According to r²SCAN, interstitial H in SrPtGa [Pnma] (remark: in a cell of 24 atoms) has a binding energy of one added H atom of 0.23 eV and a volume that one added H atom takes up of 9.7 Å³.